Computed values

| Crystal | Symmetry | System | Method | Remark | Result |
|---|---|---|---|---|---|
| Mo(110) with a terrace F density of 8.0 per nm² | - | etch step *MoF3 + *F → MoF4(g) (the Mo is an adatom, and takes F from the terrace), simulation cell with a 1.12 nm² cross-section parallel to the surface | transition-state theory on RPBE//r2SCAN+rVV10 | not checked against measurements; the products lie above the transition state | log10 of the rate constant of crossing the barrier in s⁻¹ (25 °C) 7.8; log10 of the rate constant of crossing the barrier in s⁻¹ (250 °C) 9.9; log10 of the rate constant of crossing the barrier in s⁻¹ (600 °C) 11.0 |
| InGaZnO4 | P2/m | Ga vacancy, Ga and Zn ordered in rows, charge 0, spin 1/2, about C1 symmetry, nucleus: O with 1 Zn at 1.99 Å and 3 In at 2.15 to 2.18 Å, 2.8 Å from the atom with the most spin | r2SCAN on HSE06 geometries | the state is in doubt | quadrupole coupling eQVzz/h of ¹⁷O -0.99 MHz; net spin on the atom (in its Voronoi cell) 0.023 electrons |
| aqueous cleavage of the Ti-N bond of Ti(NH2)3-NHTi(NH2)3 (a cluster model of a nitrogen-rich nitride of Ti) by HF | - | 1 M etchant, 3 more waters treated explicitly, bond from the metal to the incoming group forms first | ωB97M-V/SMD//B3LYP-D4 | this method missed its lab check; the change with temperature is unreliable; the metal has fewer neighbors than in many solids, so may react far more easily than its film; the metal may hold too few waters; ωB97M-V's barriers on metals are below measured ones; forms with a further bridge, which can be much lower, were left out | Gibbs energy barrier at 80 °C (largest rise from the reactants or any minimum reached first, even off the path) 40.8 kJ/mol; log10 of the Eyring rate per bond in s⁻¹ (80 °C, 1 mol/L of etchant) 6.8 |
| Ru5 adsorbed on CH3-terminated α-cristobalite SiO2(101) (4.9 Si-CH3/nm²) | - | lowest-energy structure found, unreacted with the surface | PBEsol | the same calculation in r2SCAN+rVV10 missed its lab check; rests on an intact structure that is metastable against reacting with the surface | binding energy per atom against isolated adatoms (positive if bound) 2.75 eV; energy to detach one atom as an isolated adatom 4.47 eV; energy to split into adsorbed clusters of 3 and 2 atoms 6.62 eV |
| α-Al2O3 | R-3c | Ge on Al's site next to a vacancy of O, charge -2, spin 1/2, about C1 symmetry, nucleus: Al with 5 O at 1.87 to 2.05 Å, 2.34 Å from the atom with the most spin | DD-PBE0 on HSE06 geometries | the isotropic part lacks core polarization | isotropic ²⁷Al hyperfine coupling a 37.8 MHz; axial ²⁷Al hyperfine coupling b (A∥ = a + 2b) 4.05 MHz |
| amorphous Si3N4 with 4.3 F and 4.3 NH per nm² | - | reaction Mo(CO)6 → MoC6O6* (in which the surface's Si-N bond parts), 1.16 nm² cell, gas at 10 Pa | transition-state theory on HSE06-D3(BJ)//r2SCAN+rVV10 | r2SCAN+rVV10 missed its lab check on sticking probabilities; its edge-sharing tetrahedra may be unusually reactive; one patch of a glass that a learned potential made; the slab has a lower form; with estimated vibrations | log10 of the rate constant of the reaction from the adsorbed state in s⁻¹ (250 °C) -6.6 |
| W | Im-3m | randomly placed Al atoms on W sites, 6.0 defects per 100 lattice sites, static lattice, directionally averaged | LDA + Kubo-Greenwood on PBEsol geometries | not checked against measurements; spin-orbit coupling, which is left out, would probably raise it | residual resistivity 51.9 μΩ cm; residual resistivity per defect concentration 8.7 μΩ cm per % of sites |
| slab model of the tetragonal HfO2 (112) surface (P42/nmc, free-standing, 8 cation layers) | - | 1 adsorbed H2O per face per 36 Å² surface unit cell, indices based on a 3.6 × 3.6 × 5.2 Å unit cell | r2SCAN+rVV10 | this method missed its lab check; it may have no barrier to the lower form; only metastable | surface energy (mean of both faces, relative to the crystal and free H2O at 0 K) 0.9 J/m²; energy change from the bare film (per H2O taken up, negative if favorable) -2.687 eV |
| substitutional Zr on the Ta site in amorphous Ta2N | - | averaged over sites | RPBE on r2SCAN geometries | not checked against measurements; a learned potential made the glass; sites were chosen for an easy hop of the host's atom | binding energy to a neighbouring Ta vacancy (positive if they attract) 0.49 eV; barrier to hop into a neighbouring Ta vacancy 0.62 eV; activation energy of the vacancy hop relative to Ta's own (barrier difference less binding) -0.65 eV |
| Cu vacancy on Al-terminated θ-CuAl2(001) | - | most stable bulk-truncated termination | r2SCAN | not checked against measurements; its lowest form is Al vacancy plus Al on Cu's site | effective formation energy (against the bulk, stoichiometric crystal at 300 °C) 0.85 eV |
| unimolecular gas-phase decomposition of TaCl4(NSi2H6) to TaCl4 + NSi2H6 | - | - | PBE0-D3(BJ)//ωB97X-D3(BJ) | not checked against measurements | bond dissociation energy at 0 K 3.84 eV |
| the reaction RuCp2(g) + 1/3 (CH3)3CNH2(g) → Ru(s) + 2 CpH(g) + 1/3 CH3CCH(g) + 1/3 HCN(g) | - | - | CCSD(T) with measured sublimation enthalpies | - | reaction enthalpy at 298 K 2.02 eV |
| aqueous cleavage of the Si-O bond of SiF3-OPO(OH)2 (a cluster model of phosphosilicate glass) by water (helped by H3PO4) | - | plus 3 explicit H2O, etchant conc. 1 M, proceeding associatively | B3LYP-D4/C-PCM | this method missed its lab check | Gibbs energy rise at 25 °C (between the two points that set ωB97M-V's barrier) 22.5 kJ/mol |
| elementary step SiH3SiHSiH3* + * → SiH3SiH* + SiH3* on Si-terminated TiSi2(111) in the C54 phase | - | - | harmonic transition-state theory on r2SCAN+rVV10//rev-vdW-DF2 | the same calculation in rev-vdW-DF2 missed its lab check on barriers; the saddle has no imaginary mode on a rigid slab | log10 of the forward rate constant in s⁻¹ (200 °C) 9.2; log10 of the forward rate constant in s⁻¹ (300 °C) 9.4; log10 of the forward rate constant in s⁻¹ (400 °C) 9.6; log10 of the backward rate constant in s⁻¹ (300 °C, per site at unit coverages) 8.0 |
| bare Mo(110) vs. amorphous Si3N4, NH2 and NH densities 4.3 and 4.3 nm⁻² | - | initial uptake of MoO2Cl2 after the inhibitor HCOOH (100 Pa; a full layer wherever it stays), 10 Pa precursor partial pressure | transition-state theory on r2SCAN+rVV10 (no better than guessing on published processes) | this method missed its lab check on sticking probabilities; first steps on ideal surfaces, not a film's selectivity; one patch of a glass that a learned potential made; the limits are for a further step that takes 1 s or no time; the slab has a lower form; this approach missed its lab check on selectivity; uptake on Si3N4 is rough | lower limit of log10 of the uptake rate on Mo(110) over that on Si3N4 (250 °C) -9.3; upper limit of log10 of the uptake rate on Mo(110) over that on Si3N4 (250 °C) 4.9 |
| aqueous conversion of [MoO3Cl2(H2O)]²⁻ (distorted octahedral, singlet) to [MoO3Cl2]²⁻ (trigonal bipyramidal, singlet) | - | equation balanced using liquid H2O | ωB97M-V/SMD//B3LYP-D4 with no outer waters | not checked against measurements | standard Gibbs energy change at 25 °C -6.5 kJ/mol |